Simulation summary

compound	system	functional	shortest Ga-I bond distance [Å]	maximum bond distance r$_{max}$(Ga–I) [Å]	adsorbate–surface Ga–O bond length [Å]	vertical distance above the highest heavy atom of the adsorbate-free surface [Å]
α-cristobalite SiO$_{2}$(101) surface with 4.9 single silanol groups per nm²	Ga atom (bonded to 3 I, and to O of the surface) of intact adsorbed GaI3, adsorbed at a surface density of 0.61 × 10¹⁴ per cm²	r2SCAN+rVV10	2.48	2.55	2.02	1.9